dissociation step *H2 → 2 *H on the (0001) facet of Ti5Si3 terminated by both Si and Ti; rev-vdW-DF2 (remark: the program warned about an electronic state; the saddle is mainly another motion than the bond's breaking); H–H separation in the transition state of the bond undergoing scission: 0.84 angstrom; transition-state imaginary-mode wavenumber with immobile slab atoms, sign dropped: 322 cm^-1; net atomic Bader charges summed over the adsorbate in the transition state: -0.20 e; ΔZPE‡ (forward): -0.03 eV